First-principles data

When ordered Ge0.9Si0.1 (space group #160) ((0001) in-plane biaxial strain of -3.6%) is calculated with DFT-LDA, the total energy per atom referenced to zero strain is 35.82 meV per atom and the mean biaxial stress (tension positive) is -7.882 GPa.

We ran r2SCAN meta-GGA on MoN2O2Y2 (space group #187) (pressurized to 2.5 GPa) and found that its magnetic moment per atom is 0.2 μB per atom.

We ran DFT (PBE) on As2In4NP (space group #8) ((001) in-plane biaxial strain of -1%) and found that its volume per atom is 25 Å^3/atom.

We ran DFT (PBE) on CoGa5Hf (space group #123) ((001) in-plane biaxial strain of -0.5%) and found that its (001) out-of-plane strain is 0.387 %.